{"compound": "Ti3N4", "space_group": "C2/m, no. 12", "method": "r2SCAN", "hole mass (harmonic mean over directions) [m_e]": 0.527, "shear modulus (Hill average) [GPa]": 140.9, "Young's modulus (Hill average) [GPa]": 349.5, "Poisson's ratio (Hill average)": 0.240, "longitudinal speed of sound in a polycrystal [km/s]": 9.637}
{"compound": "Sc3VO4Br4", "space_group": "Fmm2, no. 42", "method": "r2SCAN+D3(BJ)", "hole mass (harmonic mean over directions) [m_e]": 4.341, "highest zone-centre vibration of the computed cell [cm⁻¹]": 660.0, "largest spin moment on one atom [μB]": 1.643, "energy of mixing from ScOBr and VOBr in the Pmmn structure [meV/atom]": 8.926}
{"compound": "SrMg2As2", "space_group": "I4/mmm, no. 139", "method": "LDA", "hole mass (harmonic mean over directions) [m_e]": 0.419, "median energy of the optical transitions [eV]": 3.273}
{"compound": "Al3GaS2Se4", "space_group": "Cm", "method": "PBEsol", "hole mass (harmonic mean over directions) [m_e]": 0.433, "shear modulus (Hill average) [GPa]": 12.21, "Young's modulus (Hill average) [GPa]": 31.92, "highest zone-centre vibration of the computed cell [cm⁻¹]": 486.9, "energy of mixing from Ga2SSe2 and Al2SSe2 in the I41md structure [meV/atom]": 1.598, "Poisson's ratio (Hill average)": 0.307}
{"compound": "TaIrSi", "space_group": "F-43m, no. 216", "method": "WC", "remark": "doubtful", "hole mass (harmonic mean over directions) [m_e]": 0.691}
{"compound": "MgCd3Sn2O8", "space_group": "R-3m, no. 166", "method": "r2SCAN", "remark": "doubtful", "hole mass (harmonic mean over directions) [m_e]": 2.281}
{"compound": "BaCaOS", "space_group": "P63mc", "method": "r2SCAN+D4", "remark": "doubtful", "hole mass (harmonic mean over directions) [m_e]": 2.923}
{"compound": "CsBaCO3F", "space_group": "P-6m2", "method": "vdW-DF2", "remark": "doubtful", "hole mass (harmonic mean over directions) [m_e]": 4.359}